DFT (r2SCAN) run on α-aluminum oxide, Al_i, in the q = -1 charge state (remark: such values missed their lab check, which had only other elements) finished: initial-state Al 2p BE shift vs. pristine bulk (one atom, 0.0 Å from defect center) = -3.61 eV, initial-state Al 2p BE shift vs. pristine bulk (one atom, 2.2 Å from defect center) = -2.60 eV, initial-state Al 2p BE shift vs. pristine bulk (one atom, 2.3 Å from defect center) = -1.94 eV, initial-state Al 2p BE shift vs. pristine bulk (one atom, 2.5 Å from defect center) = -0.83 eV, initial-state Al 2p BE shift vs. pristine bulk (one atom, 2.6 Å from defect center) = -0.71 eV, initial-state Al 2p BE shift vs. pristine bulk (one atom, 2.8 Å from defect center) = -0.41 eV
DFT (r2SCAN) run on aluminum nitride, C_N-H_i associate, in the q = 0 charge state (remark: such values missed their lab check, which had only other elements) finished: Al 2p ΔBE (initial state, defective minus perfect crystal, 3-atom average at 1.9 Å from the defect center) = -0.10 eV, initial-state Al 2p BE shift vs. pristine bulk (one atom, 2.5 Å from defect center) = 0.16 eV, Al 2p ΔBE (initial state, defective minus perfect crystal, 3-atom average at 3.1 Å from the defect center) = 0.06 eV, initial-state Al 2p BE shift vs. pristine bulk (one atom, 3.3 Å from defect center) = 0.08 eV, Al 2p ΔBE (initial state, defective minus perfect crystal, 2-atom average at 4.8 Å from the defect center) = -0.06 eV